Calculated properties

Task: estimate the GGA-PBEsol result for Pb2CdS3 (#139) (+1.5% biaxial strain in the (110) plane).
Answer: volume 24.6 Å³/atom